Computed values

Within r²SCAN, CuLa2SbS5 (No. 46) is found to have a bulk modulus of 65 GPa. Within r²SCAN, Na3Y(CO3)3 (Ama2) is found to have a bulk modulus of 71 GPa. BaIn2CrF8 (P-1) was studied in r2SCAN+U, where its bulk modulus equals 42 GPa. BiSF (No. 62) was studied in r2SCAN+rVV10, where its bulk modulus equals 51 GPa. PdAg2BaF6 (No. 12) was studied in r²SCAN, where its bulk modulus equals 59 GPa. AlNi8Zr3 (No. 160) was studied in r²SCAN, where its bulk modulus equals 181 GPa. Ga2MgTe4 (No. 166) was studied in r2SCAN+rVV10, where its bulk modulus equals 30 GPa. Sr2Ag2SbP (P-6m2) was studied in r2SCAN+rVV10, where its bulk modulus equals 56 GPa. Within r²SCAN, Mn4WV (No. 216) is found to have a bulk modulus of 141 GPa. Pd3NaO4 (No. 223) was studied in r²SCAN, where its bulk modulus equals 187 GPa. NbTi3B4 (No. 38) was studied in r²SCAN, where its bulk modulus equals 230 GPa. Within r²SCAN, NaSb3F10 (No. 173) is found to have a bulk modulus of 22 GPa. scheelite-type ScLiF4 was studied in r²SCAN, where its bulk modulus equals 101 GPa. Ga2Mg4Ca (No. 65) was studied in r²SCAN, where its bulk modulus equals 44 GPa. Within r²SCAN, Ni4CuSe8 (No. 216) is found to have a bulk modulus of 64 GPa. Au6Ba12Sb (No. 204) was studied in r²SCAN, where its bulk modulus equals 18 GPa. SrY4Mg5 (P4/mmm) was studied in r²SCAN, where its bulk modulus equals 38 GPa. Within r²SCAN, Mo2S3 (No. 11) is found to have a bulk modulus of 105 GPa. Cu3AgF9 (No. 11) was studied in r²SCAN, where its bulk modulus equals 72 GPa. ZnMn2F6 (Pnnm) was studied in r2SCAN+U, where its bulk modulus equals 57 GPa. Within r²SCAN, Rh2BaSi9 (No. 15) is found to have a bulk modulus of 119 GPa. Within r²SCAN, LiSr3TaO6 (R-3c) is found to have a bulk modulus of 102 GPa. Within r²SCAN, La4RhIr2 (C2/m) is found to have a bulk modulus of 60 GPa. Within r²SCAN, Nb3AsTe3 (No. 176) is found to have a bulk modulus of 72 GPa.